compound  space group  system  theory  result
Li3Ga  Fm-3m, cubic  -0.5% uniaxial strain along [111]  rev-vdW-DF2  D(E) averaged from about 0.2 eV below to about 0.2 eV above EF 0.400 states/eV per atom; mean magnitude of the group velocity on the Fermi surface 8.058 10⁵ m/s
Rb4CoAuC4  P-3m1, trigonal  -  PBE  E_f 0.18 eV atom⁻¹